Calculated properties

an independent-particle absorption spectrum (r²SCAN+D4, shifted to HSE06's gap) predicts that tungsten oxytrichloride (WOCl₃) (Imm2, No. 44) has an absorption onset (α = 1 μm⁻¹) of 1.61 eV, an independent-particle electronic dielectric constant of 5.57, an independent-particle birefringence Δn in the long-wavelength limit of 0.510, a static refractive index in the independent-particle approximation of 2.36 and a calculated absorption onset offset E_onset − E_g of 0.17 eV.
an independent-particle absorption spectrum (r²SCAN+D4, shifted to HSE06's gap) gives HfTiS4 (P-3m1) (remark: by direct transitions alone, 0.16 eV above the indirect gap) an absorption onset (α = 1 μm⁻¹) of 1.36 eV.
r²SCAN+rVV10 with independent particles and HSE06's gap, where absorption reaches 1 per μm gives Li₁₁Si₆As₅Te₂₂ (C2, No. 5) (gap: HSE06, wavelength: 589, thickness: 30) (remark: by direct transitions alone, 0.17 eV above the indirect gap) an absorption onset (α = 1 μm⁻¹) of 1.74 eV.
r²SCAN with independent particles and HSE06's gap, where absorption reaches 1 per μm gives KAg2PS4 (I-42m) (gap: HSE06, wavelength: 1064, thickness: 500) (remark: by direct transitions alone, 1.15 eV above the indirect gap) an absorption onset (α = 1 μm⁻¹) of 3.44 eV.
r²SCAN with independent particles and HSE06's gap, where absorption reaches 1 per μm gives ZnMoO4 (P2/c) an absorption onset (α = 1 μm⁻¹) of 3.64 eV.
r²SCAN+D4 with independent particles and r²SCAN+D4's gap, where absorption reaches 1 per μm gives WMoS4 (P-6m2) (remark: by direct transitions alone, 0.56 eV above the indirect gap) an absorption onset (α = 1 μm⁻¹) of 1.79 eV.
r²SCAN with independent particles and HSE06's gap, where absorption reaches 1 per μm predicts that potassium peroxide (K₂O₂) (Cmce, No. 64) (remark: by direct transitions alone, 0.25 eV above the indirect gap) has an absorption onset (α = 1 μm⁻¹) of 4.37 eV.
r²SCAN+rVV10 with independent particles and HSE06's gap, where absorption reaches 1 per μm gives cadmium silicon phosphide chalcopyrite (remark: 0.73 eV above the gap) an absorption onset (α = 1 μm⁻¹) of 2.70 eV.
r²SCAN with independent particles and HSE06's gap, where absorption reaches 1 per μm gives Li₂B₂S₅ (Cmcm, No. 63) (remark: by direct transitions alone, 0.19 eV above the indirect gap) an absorption onset (α = 1 μm⁻¹) of 3.61 eV.
r²SCAN+rVV10 with independent particles and HSE06's gap, where absorption reaches 1 per μm gives gallium monoxide (GaO) (Pbca, No. 61) an absorption onset (α = 1 μm⁻¹) of 3.25 eV.
r²SCAN+rVV10 with independent particles and HSE06's gap, where absorption reaches 1 per μm predicts that KBrCl₄ (I4/mcm, No. 140) has an absorption onset (α = 1 μm⁻¹) of 3.26 eV.
r²SCAN+rVV10 with independent particles and HSE06's gap, where absorption reaches 1 per μm predicts that CuZnAsSe₄ (I4̄, No. 82) (remark: by direct transitions alone, 0.11 eV above the indirect gap) has an absorption onset (α = 1 μm⁻¹) of 1.31 eV.
an independent-particle absorption spectrum (r²SCAN, shifted to HSE06's gap) gives Li₃AuS₂ (Ibam, No. 72) an absorption onset (α = 1 μm⁻¹) of 3.37 eV, an independent-particle electronic dielectric constant of 5.31, a constringence of 13.0, a polarization anisotropy of the absorption onset of 0.48 eV and a calculated absorption onset offset E_onset − E_g of 0.57 eV.
r²SCAN with independent particles and HSE06's gap, where absorption reaches 1 per μm predicts that Hg₃SnF₆ (R3̄, No. 148) (remark: by direct transitions alone, 0.37 eV above the indirect gap) has an absorption onset (α = 1 μm⁻¹) of 3.37 eV.
an independent-particle absorption spectrum (r²SCAN, shifted to HSE06's gap) gives Li₄SrAs₂ (R3̄m, No. 166) (remark: by direct transitions alone, 0.94 eV above the indirect gap) an absorption onset (α = 1 μm⁻¹) of 2.42 eV.
r²SCAN+rVV10 with independent particles and HSE06's gap, where absorption reaches 1 per μm gives K₂AuSb (Cmcm, No. 63) (remark: by direct transitions alone, 0.40 eV above the indirect gap) an absorption onset (α = 1 μm⁻¹) of 1.87 eV.